Calculated properties

According to r²SCAN+rVV10, a S_{P} center in AsP (space group R-3m, No. 166) (substitution level 1/26) has an electronic density of states near the Fermi level (within about 0.4 eV) of 0.177 states/eV per atom.
According to DFT-r2SCAN, Zr10IrSb5 (space group C2) has an electronic density of states near the Fermi level (within about 0.4 eV) of 0.728 states/eV per atom.
At the optB88-vdW level, a neutral V_{W} center in WHfSi (space group Pnma, No. 62) (supercell size: 24 atoms) shows an electronic density of states near the Fermi level (within about 0.4 eV) of 0.386 states/eV per atom.
According to BEEF-vdW, PdPt2RhSc4 (space group R-3m, No. 166) has an electronic density of states near the Fermi level (within about 0.4 eV) of 0.660 states/eV per atom.
According to DFT (LDA), a Sb_{Si} center in FeMnSi2 (space group Fm-3m, No. 225) (substitution level 1/16) has an electronic density of states near the Fermi level (within about 0.4 eV) of 0.746 states/eV per atom.
At the r²SCAN+rVV10 level, Fe8VHf3 (space group R3m, No. 160) (remark: doubtful) shows an electronic density of states near the Fermi level (within about 0.4 eV) of 0.652 states/eV per atom, a spin polarization near the Fermi level of -26.98 % and a highest spin moment of any atom of 2.503 μB.
At the DFT (LDA) level, CuO (space group P42/mmc, No. 131) shows an electronic density of states near the Fermi level (within about 0.4 eV) of 0.562 states/eV per atom.
According to r²SCAN+rVV10, a neutral H_{i} center in Ni2FeMn (space group P4/mmm, No. 123) (supercell size: 32 atoms) has an electronic density of states near the Fermi level (within about 0.4 eV) of 0.668 states/eV per atom, a net spin magnetic moment per cell of 0.000 μB and a highest spin moment of any atom of 3.590 μB.
According to TASK, a neutral S vacancy (next to 2 Sn and 1 V) in VSnS4 (space group P2/c) (24-atom cell) has an electronic density of states near the Fermi level (within about 0.4 eV) of 0.271 states/eV per atom, a spin polarization near the Fermi level of 99.67 %, a net spin magnetic moment per cell of 6 μB and a highest spin moment of any atom of 1.889 μB.
According to DFT-HSE06, K substituting for Sr in Sr2RuZnO6 (space group C2/m) (1 in 8) (remark: doubtful: the cells may be in different spin or electronic states, so their differences needn't come from the stated change) has an electronic density of states near the Fermi level (within about 0.4 eV) of 0.079 states/eV per atom and a spin polarization near the Fermi level of 96.23 %.
According to r²SCAN+rVV10, a neutral C interstitial in ZnAl (space group P4/nmm) (32-atom cell) (remark: doubtful) has an electronic density of states near the Fermi level (within about 0.4 eV) of 0.295 states/eV per atom.
According to mBEEF, an Au_{Si} center in BaSi2 (space group P6/mmm, No. 191) (4.17% Au doping) (remark: doubtful: the cells may differ in a second way, such as a distortion that only some of them made, so their differences needn't come from the stated change) has an electronic density of states near the Fermi level (within about 0.4 eV) of 0.427 states/eV per atom.
At the DFT-PBEsol level, a neutral N_{i} center in Nb2Ta3N5 (space group P-6m2, No. 187) (supercell size: 40 atoms) shows an electronic density of states near the Fermi level (within about 0.4 eV) of 0.135 states/eV per atom.
According to DFT-r2SCAN, a Mg_{Zn} center (next to 7 Cu, 1 Pt and 6 Zn) in Zn3Cu2Pt (space group P-3m1, No. 164) (substitution level 1/18) (remark: doubtful) has an electronic density of states near the Fermi level (within about 0.4 eV) of 0.274 states/eV per atom.
At the DFT-PBEsol level, In substituting for Al in CaMgPt2Al2 (space group P-3m1) (1 in 12) shows an electronic density of states near the Fermi level (within about 0.4 eV) of 0.358 states/eV per atom.
At the DFT-HSE06 level, Pt2Y7Se2 (space group Imm2, No. 44) shows an electronic density of states near the Fermi level (within about 0.4 eV) of 0.584 states/eV per atom.
According to DFT-HSE06, a neutral V_{Ca} center in CuPt4Ca2Ge3 (space group P-4m2, No. 115) (supercell size: 30 atoms) has an electronic density of states near the Fermi level (within about 0.4 eV) of 0.390 states/eV per atom.
According to r²SCAN+SOC, AgY4SeS2 (space group P2/m, No. 10) has an electronic density of states near the Fermi level (within about 0.4 eV) of 0.512 states/eV per atom.
At the HLE17 level, Ni3Ti3HfSi5 (space group Pm, No. 6) shows an electronic density of states near the Fermi level (within about 0.4 eV) of 0.730 states/eV per atom.
According to DFT-PBEsol, a W_{Ni} center in Ni (6.25% W doping) has an electronic density of states near the Fermi level (within about 0.4 eV) of 1.540 states/eV per atom, a spin polarization near the Fermi level of -32.42 % and a highest spin moment of any atom of 0.416 μB.
According to N12, Pd3PtP (space group C2/m, No. 12) has an electronic density of states near the Fermi level (within about 0.4 eV) of 0.474 states/eV per atom.
According to DFT-HSE06, a Si_{V} center (12-fold site) in V5Se4 (space group I4/m, No. 87) (substitution level 1/15) has an electronic density of states near the Fermi level (within about 0.4 eV) of 0.292 states/eV per atom.
At the DFT (LDA) level, Co4Rh (space group P-6m2, No. 187) shows an electronic density of states near the Fermi level (within about 0.4 eV) of 1.243 states/eV per atom, a spin polarization near the Fermi level of -21.00 % and a highest spin moment of any atom of 1.726 μB.
At the HSE03 level, a Li_{Au} center in auricupride (Cu3Au) (substitution level 1/8) shows an electronic density of states near the Fermi level (within about 0.4 eV) of 0.230 states/eV per atom.